When the Ti_Si–C_i pair in 4H-SiC (4H structure, net charge -1, Cs-symmetric geometry) is calculated with HSE06 at r²SCAN's lattice, the bond length C-C (at the defect) is 1.381 Å.